First-principles data

Fe<sub>4</sub>OF<sub>6</sub> (P-1); r2SCAN+U; principal component of the electric field gradient at the oxygen site -0.52 ×10²¹ V/m²; asymmetry parameter η of the O EFG tensor 0.16; magnitude of the O quadrupole coupling constant 0.319 MHz; max. NQR freq. (O) 0.095 MHz
Sc<sub>3</sub>Ru<sub>4</sub>In (R-3m); r²SCAN; principal component of the electric field gradient at the indium site -0.87 ×10²¹ V/m²; asymmetry parameter η of the In EFG tensor 0.00; magnitude of the In quadrupole coupling constant 16.2 MHz; max. NQR freq. (In) 2.69 MHz
NaTlCuCl6 (C2); r2SCAN+U+rVV10; principal component of the electric field gradient at the sodium site 0.32 ×10²¹ V/m²; asymmetry parameter η of the Na EFG tensor 0.67; magnitude of the Na quadrupole coupling constant 0.803 MHz; max. NQR freq. (Na) 0.430 MHz; principal component of the electric field gradient at the thallium site 16.4 ×10²¹ V/m²; asymmetry parameter η of the Tl EFG tensor 0.29
C<sub>8</sub>H<sub>4</sub>N<sub>16</sub>O<sub>2</sub> (P2<sub>1</sub>/c); r2SCAN+rVV10; principal component of the electric field gradient at the oxygen site 19.6 ×10²¹ V/m²; asymmetry parameter η of the O EFG tensor 0.44; magnitude of the O quadrupole coupling constant 12.1 MHz; max. NQR freq. (O) 3.51 MHz
Zr<sub>2</sub>CoNi<sub>9</sub> (P4/mmm); r²SCAN; principal component of the electric field gradient at the cobalt site -3.17 ×10²¹ V/m²; asymmetry parameter η of the Co EFG tensor 0.00; magnitude of the Co quadrupole coupling constant 32.1 MHz; max. NQR freq. (Co) 6.89 MHz
HgCrSeO<sub>6</sub> (C2); r²SCAN; principal component of the electric field gradient at the chromium site -7.03 ×10²¹ V/m²; asymmetry parameter η of the Cr EFG tensor 0.05; magnitude of the Cr quadrupole coupling constant 25.5 MHz; max. NQR freq. (Cr) 12.8 MHz; principal component of the electric field gradient at the selenium site 5.78 ×10²¹ V/m²; asymmetry parameter η of the Se EFG tensor 0.07
K<sub>2</sub>Fe(TeO<sub>4</sub>)<sub>2</sub>·2H<sub>2</sub>O (P-1); r2SCAN+U; principal component of the electric field gradient at the tellurium site -5.10 ×10²¹ V/m²; asymmetry parameter η of the Te EFG tensor 0.87
LuFe<sub>4</sub>B (P6/mmm); r²SCAN; principal component of the electric field gradient at the boron site -0.72 ×10²¹ V/m²; asymmetry parameter η of the B EFG tensor 0.00; magnitude of the B quadrupole coupling constant 0.711 MHz; max. NQR freq. (B) 0.356 MHz
NaPaOS<sub>2</sub> (Cmcm); r²SCAN; principal component of the electric field gradient at the oxygen site 1.27 ×10²¹ V/m²; asymmetry parameter η of the O EFG tensor 0.36; magnitude of the O quadrupole coupling constant 0.788 MHz; max. NQR freq. (O) 0.231 MHz; principal component of the electric field gradient at the sulfur site 1.60 ×10²¹ V/m²; asymmetry parameter η of the S EFG tensor 0.39
MoFe<sub>6</sub>Al<sub>5</sub> (Immm); r²SCAN; principal component of the electric field gradient at the molybdenum site -3.20 ×10²¹ V/m²; asymmetry parameter η of the Mo EFG tensor 0.67; magnitude of the Mo quadrupole coupling constant 1.70 MHz; max. NQR freq. (Mo) 0.476 MHz
Fe<sub>3</sub>Ni<sub>3</sub>Rh<sub>2</sub> (Pmmm); r²SCAN; principal component of the electric field gradient at the rhodium site 1.13 ×10²¹ V/m²; asymmetry parameter η of the Rh EFG tensor 0.46
SrCu<sub>2</sub>OSe (Cmcm); r²SCAN; principal component of the electric field gradient at the strontium site 6.04 ×10²¹ V/m²; asymmetry parameter η of the Sr EFG tensor 0.66; magnitude of the Sr quadrupole coupling constant 44.5 MHz; max. NQR freq. (Sr) 7.15 MHz; principal component of the electric field gradient at the copper site -4.15 ×10²¹ V/m²; asymmetry parameter η of the Cu EFG tensor 0.28
CaCu<sub>5</sub>Al<sub>2</sub> (Immm); r²SCAN; principal component of the electric field gradient at the calcium site -2.06 ×10²¹ V/m²; asymmetry parameter η of the Ca EFG tensor 0.73; magnitude of the Ca quadrupole coupling constant 2.04 MHz; max. NQR freq. (Ca) 0.411 MHz; principal component of the electric field gradient at the aluminum site -2.31 ×10²¹ V/m²; asymmetry parameter η of the Al EFG tensor 0.45
Mg<sub>3</sub>PtIn<sub>3</sub>Ge<sub>2</sub> (P-62m); r²SCAN; principal component of the electric field gradient at the magnesium site -1.06 ×10²¹ V/m²; asymmetry parameter η of the Mg EFG tensor 0.09; magnitude of the Mg quadrupole coupling constant 5.09 MHz; max. NQR freq. (Mg) 1.52 MHz; principal component of the electric field gradient at the indium site 5.76 ×10²¹ V/m²; asymmetry parameter η of the In EFG tensor 0.84
Fr<sub>4</sub>TcO<sub>5</sub> (I4); r²SCAN; principal component of the electric field gradient at the francium site -32.9 ×10²¹ V/m²; asymmetry parameter η of the Fr EFG tensor 0.68; principal component of the electric field gradient at the technetium site 32.4 ×10²¹ V/m²; asymmetry parameter η of the Tc EFG tensor 0.00; magnitude of the Tc quadrupole coupling constant 101 MHz; max. NQR freq. (Tc) 16.8 MHz
CrMn<sub>2</sub>C (P2<sub>1</sub>/m); r²SCAN; principal component of the electric field gradient at the chromium site -1.47 ×10²¹ V/m²; asymmetry parameter η of the Cr EFG tensor 0.11; magnitude of the Cr quadrupole coupling constant 5.33 MHz; max. NQR freq. (Cr) 2.67 MHz; principal component of the electric field gradient at the manganese site -1.86 ×10²¹ V/m²; asymmetry parameter η of the Mn EFG tensor 0.73